Ba₂TiNbO₆ (P4/mmm)
functional: optB88-vdW
density of states within about 0.4 eV of the Fermi level: 0.207 states/eV per atom

Sc₃Rh₂PdGa₃ (P6̄2m), (101̄0) face, 12.4 Å thick film
functional: DFT (PBEsol)
work function: 3.9 eV

Ca₂IrInN (P4/mmm), oxygen substitutional on nitrogen, 1 in every 6 substituted
functional: DFT (LDA)
remark: doubtful: it includes the strain energy of another functional's geometry
substitution energy: -1.4 eV

Hf₄CN₃ (C2/m), neutral antisite nitrogen on the carbon sublattice, 48-atom simulation cell, with respect to the elemental phases
functional: DFT (PBEsol)
formation energy: -1.7 eV

Pt2InS3 (P-3m1)
functional: hybrid DFT (HSE06)
remark: doubtful: it includes the strain energy of another functional's geometry
formation energy: -0.5 eV per atom

Na₂TlAs (P2₁/m), (010) face, 11.3 Å thick film
functional: DFT (PBEsol)
surface energy: 0.4 J/m²

Ba₃Mg₂In₇ (R3̄m)
functional: PET-OMat-S (machine-learned potential)
shear modulus (Hill average): 24.46 GPa
Young's modulus (Hill average): 58.66 GPa
elastic constant C11: 69.16 GPa
elastic constant C12: 11.61 GPa
elastic constant C13: 15.48 GPa
elastic constant C33: 68.96 GPa

Sc₃Al₃SiN₅ (Cm), two solute atoms far from each other
functional: DFT (PBEsol)
calculated gap between filled and empty levels: 0.000 eV

ZrGa2Al (I-4m2), (100) surface, 7.7 Å film
functional: DFT (PBEsol)
density of states within about 0.2 eV of the Fermi level: 0.561 states/eV per atom

MgCd₃Sn₂O₆ (Pm), antimony substitutional on tin (site 2 of 2), 1 in every 8 substituted
functional: PBEsol+D3(BJ)
calculated gap between filled and empty levels: 0.000 eV

InGa₅N₅Sb (P3m1)
functional: AM05
density of states within about 0.4 eV of the Fermi level: 0.110 states/eV per atom

Sc₄SbAs₃O₁₂ (R3m)
functional: DFT (PBEsol)
formation energy: -2.4 eV per atom

YNi₄As₂ (P4₂/mnm), (001) face, 3.7 Å thick film
functional: DFT (PBEsol)
work function: 4.3 eV

AuGa (P6₃/mmc), (112̄0) face, 3.8 Å thick film
functional: DFT (r2SCAN)
surface energy: 0.8 J/m²

AgCu₄ (P4/mmm), (110) face, 7.6 Å thick film
functional: DFT (r2SCAN)
density of states within about 0.2 eV of the Fermi level: 0.321 states/eV per atom

MgRh₄In₃ (I4/mmm), thallium substitutional on indium (site 1 of 2), with 16.7% thallium
functional: MVS
density of states within about 0.4 eV of the Fermi level: 0.250 states/eV per atom

SrNiF₄ (Cmc2₁), (010) face, 7.2 Å thick film
functional: DFT (PBEsol)
remark: not the ground state
largest spin moment on one atom: 1.667 μB

Mg2C3 (Pnnm), (001) surface, 7.4 Å film
functional: HISS
electron affinity: 2.2 eV

TiSn₃SSe₇ (P3m1)
functional: HSEsol
calculated widest gap near the Fermi level: 0.706 eV
calculated gap between filled and empty levels: 0.706 eV

V₃MnGa₂C₂ (P3m1), neutral hydrogen in an interstitial position, 32 atoms per supercell
functional: vdW-DF-cx
density of states within about 0.4 eV of the Fermi level: 0.583 states/eV per atom
spin polarisation near the Fermi level: 2.42 %
largest spin moment on one atom: 2.183 μB

Cd2SnSiO6 (R3), neutral Cd-on-Sn antisite, 40-atom cell, from the pure elements
functional: optB88-vdW
remark: doubtful: it includes the strain energy of another functional's geometry
formation energy: 4.7 eV

MgAg6Al (P-6m2), neutral Ag vacancy (site 1 of 2), 24-atom cell
functional: DFT (PBEsol)
remark: doubtful
density of states within about 0.4 eV of the Fermi level: 0.321 states/eV per atom

BaCu₂O₄ (I4₁/a), chlorine substitutional on oxygen, 1 in every 16 substituted
functional: DFT (r2SCAN)
substitution energy: 0.9 eV

Mg4IrCu3 (P4/mmm), neutral Ir vacancy, 32-atom cell
functional: rMS-RPBEl
density of states within about 0.4 eV of the Fermi level: 0.354 states/eV per atom